First-principles data

polar o-phase of ZrO2 (Pca2₁), (001) film at +3% in-plane biaxial strain, single-domain switching, cross-plane oxygen motion through Pbcm by r2SCAN+rVV10 => volume per cation site at the transition state 33.96 Å³, calculated Eg (at the transition state) 3.69 eV
AlMe2Cl adsorbate on pristine In0.5Ga0.5As(110), molecular adsorbate, areal density 0.69 nm⁻² by RPBE-D3//r2SCAN+rVV10 (remark: the same calculation in r2SCAN+rVV10 missed its lab check; the alloy is an ordered stand-in; counts from the monomer, though the vapour can be largely dimers) => binding energy to the surface (negative if bound) -1.37 eV
gas-phase dissociation BMe2F⁺ → BMe2⁺ + F by ωB97M-V//ωB97X-D3(BJ) (remark: not checked against measurements) => E_diss at 0 K 2.85 eV
the gas-phase dissociative electron attachment e⁻ + IrF2(OH) → IrF(OH) + F⁻ by ωB97M-V//ωB97X-D3(BJ) (remark: not checked against measurements) => 0 K thermochemical threshold energy 0.03 eV